Calculated properties

ZrSnSSe3 (Cm, no. 8), +1.6% biaxial strain in the (100) plane; r²SCAN+D3(BJ); average DOS within approximately ±0.2 eV of the Fermi level: 0.142 states/eV per atom; strain energy: 4.680 meV atom⁻¹; mean biaxial stress (tension positive): 1.802 GPa
Pd3InSn2 (P-6m2, no. 187), at 1 GPa; LAK; average DOS within approximately ±0.2 eV of the Fermi level: 0.423 states/eV per atom
TaTiMn4B2 (Amm2), +0.8% uniaxial strain along [100]; PBEsol; average DOS within approximately ±0.2 eV of the Fermi level: 0.878 states/eV per atom; spin polarization P close to the Fermi level: -11.91 %; highest spin moment of any atom: 0.290 μ_B; strain energy: 0.814 meV atom⁻¹; applied uniaxial stress (σ > 0 for tension): 3.304 GPa
Hf2ZrO (Cc, no. 9); r²SCAN+D3(BJ); average DOS within approximately ±0.2 eV of the Fermi level: 0.301 states/eV per atom
AgCu3Au3In (P-6m2, no. 187); r2SCAN; average DOS within approximately ±0.2 eV of the Fermi level: 0.212 states/eV per atom
Ti3WC2N2 (R-3m, no. 166); N12; average DOS within approximately ±0.2 eV of the Fermi level: 0.405 states/eV per atom
Sc2Au2Cd3 (R-3m, no. 166), -3.6% biaxial strain in the (0001) plane, other dimensions held; AM05; average DOS within approximately ±0.2 eV of the Fermi level: 0.429 states/eV per atom
V3C (Cmcm); optB88-vdW; average DOS within approximately ±0.2 eV of the Fermi level: 0.547 states/eV per atom
SrCrPO2 (P4/mmm), at 4 GPa; mBEEF; average DOS within approximately ±0.2 eV of the Fermi level: 0.631 states/eV per atom
Ti5SnGa2O2 (Amm2, no. 38); vdW-DF-cx; average DOS within approximately ±0.2 eV of the Fermi level: 0.554 states/eV per atom
trimanganese silicide (P6_3/mmc, no. 194); LDA (remark: not the ground state); average DOS within approximately ±0.2 eV of the Fermi level: 1.504 states/eV per atom; spin polarization P close to the Fermi level: 8.26 %; highest spin moment of any atom: 0.329 μ_B [experiment: Mn3Si (Heusler type, Fm-3m): ordered moment 2 μB (for Mn, Mn I site, approximate)]
Li7Ga (P-1, no. 2); HSE06; average DOS within approximately ±0.2 eV of the Fermi level: 0.285 states/eV per atom; Hill shear modulus: 10.65 GPa; isotropic Young's modulus in the Voigt–Reuss–Hill (VRH) scheme: 27.02 GPa; νH: 0.268; longitudinal wave velocity of the polycrystalline aggregate: 4.935 km/s; transverse sound velocity vt of the polycrystalline aggregate: 2.778 km/s
V3Se2Te4 (P3m1); PBEsol+SOC; average DOS within approximately ±0.2 eV of the Fermi level: 0.576 states/eV per atom; highest spin moment of any atom: 0.922 μ_B; maximum absolute local orbital moment: 0.016 μ_B
MnPt2Sb (I4/mmm, no. 139); optB86b-vdW+SOC; average DOS within approximately ±0.2 eV of the Fermi level: 0.552 states/eV per atom; highest spin moment of any atom: 3.587 μ_B; maximum absolute local orbital moment: 0.011 μ_B
CoIrGe2 (P2_1, no. 4), +1.6% uniaxial strain along [001], other dimensions held; PBEsol; average DOS within approximately ±0.2 eV of the Fermi level: 0.391 states/eV per atom
NiCu3Al (I4mm, no. 107), at 7.5 GPa; LDA; average DOS within approximately ±0.2 eV of the Fermi level: 0.414 states/eV per atom